Calculated properties

clean monoclinic HfO2(001) surface, C atom (bonded to 2 F and C) of intact adsorbed hexafluorobutadiene, at a coverage of 0.95/nm² | PBEsol ΔSCF on r2SCAN+rVV10 geometries (remark: its lab check passed, but had no case like this; the surface is metastable, as it has a lower form; at best metastable, as a reacted form is lower; a bond of the surface opens) | core-level C 1s binding energy (from the vacuum level of the adsorbate-free surface, calibrated to one measured line) 295.23 eV
amorphous SiO2 with 2.1 OSiMe3 and 2.1 OH per nm², C atom (in CO; bonded to O, and to C and Si of the surface) of reacted CO (turned into C2H3O (with CH3 from the slab, on Si)), coverage 0.69 per nm² | HSE06 ΔSCF on r2SCAN+rVV10 geometries (remark: its lab check passed, but had no case like this; one small patch, and a learned potential made the glass; the surface is metastable, as it has a lower form; other products may be lower; less sure, as electrons probably drifted into a level that the hole pulls down) | core-level C 1s binding energy (from the vacuum level of the adsorbate-free surface, calibrated to one measured line) 291.76 eV